DFT results

Crystal	Case	Functional	Remark	Barrier to reach the tetragonal phase [meV per formula unit]
Pca2₁ ZrO$_{2}$ with 6.25% Ga on cation sites, compensated by vacancies on 1.56% of O sites	(111) film with ε$_{xx}$ = ε$_{yy}$ = -1% in the film plane, one Zr$_{30}$Ga$_{2}$O$_{63}$ SQS supercell, all polar units switched together via the tetragonal phase	r²SCAN+rVV10	not checked against measurements; the polar phase is strongly distorted; the reversed state isn't stable	3.0
Pca2₁ HfO$_{2}$ with 6.25% Ba on cation sites, compensated by vacancies on 3.12% of O sites	(111) film with ε$_{xx}$ = ε$_{yy}$ = +2% in the film plane, one Hf$_{30}$Ba$_{2}$O$_{62}$ SQS supercell, all polar units switched together via the tetragonal phase	r²SCAN+rVV10	not checked against measurements; the tetragonal structure is distorted; the reversed state isn't stable	34.1